DFT results

crystal & case & theory & remark & result \\
\hline
reaction Mo((CH3)3CN)2(N(CH3)2)2(g) + NH3(g) → Mo(s) + 5 HCN(g) + 7 CH4(g) & - & ωB97M(2) with measured sublimation enthalpies & the same calculation in ωB97M-V missed its lab check & reaction enthalpy at 298 K 3.10 eV \\
Si3N4(0001) (β phase, NH2: 6.0 nm⁻², NH: 6.0 nm⁻²) & Hf atom (in Cl2H2HfN; bonded to N and 2 Cl, and to 4 N of the surface) of the adsorbed product of the step N-HfCl3* + NH3 → N-HfCl2(NH2)* + HCl (earlier: HfCl4 binds at N-H and loses Cl as HCl), surface concentration Γ = 0.67 nm⁻² & r2SCAN ΔSCF on r2SCAN+rVV10 geometries & its lab check passed, but had no case like this; its calibration, in a metal, may not carry over; the product may have lower forms; less sure for a transition metal in a compound & core-level Hf 4f7/2 binding energy (from the vacuum level of the adsorbate-free surface, calibrated to one measured line) 19.92 eV \\